Computed values

When the (100) facet of β-Ga2O3 [C2/m] (11.9 Å thick layer) is calculated with revPBE+D3(BJ) (remark: doubtful: it includes the strain energy of another functional's geometry), the E_surf is 0.8 J/m^2.
We ran LDA on the (100) facet of O4SiTi [Cmmm] (9.4 Å thick layer) and found that its E_surf is 1.2 J/m^2.
When the (001) surface of Sr2PdO3 [Immm] (12.7 Å film) is calculated with r2SCAN, the E_surf is 0.7 J/m^2.
When the (001) surface of FeSi-type OsSi [P213] (9.6 Å film) is calculated with LAK (remark: doubtful: it includes the strain energy of another functional's geometry), the E_surf is 2.7 J/m^2.
When the (11-20) facet of rhombohedral AlLaO3 (8.0 Å thick layer) is calculated with SevenNet-0 (machine-learned potential), the E_surf is 1.2 J/m^2.
When the (11-20) facet of CuTa [P-6m2] (8.4 Å thick layer) is calculated with PBE, the E_surf is 2.0 J/m^2.
When the (010) facet of O4TiV [Cmmm] (6.5 Å thick layer) is calculated with PET-OMat-S (machine-learned potential), the E_surf is 0.4 J/m^2.
We ran PET-OMAD-S+D3(BJ) (machine-learned potential) on the (100) facet of ordered Sn0.5Si0.5O2 [Pmn21] (8.9 Å thick layer) and found that its E_surf is 1.7 J/m^2.